First-principles data

Crystal  System  Functional  Remark  Energy relative to the bulk rutile (P42/mnm) phase and free H2O at 0 K [meV per cation]  Energy of the crystal that it was cut from relative to the bulk rutile (P42/mnm) phase [meV per cation]
anatase TiO2 (112) (bulk I41/amd, free-standing slab, 6 cation layers)  with 1 H2O taken up on each face per 29 Å² cell  PBEsol on r2SCAN+rVV10 geometries  not checked against measurements; these methods wrongly put other TiO2 phases below rutile  2.1  -63.4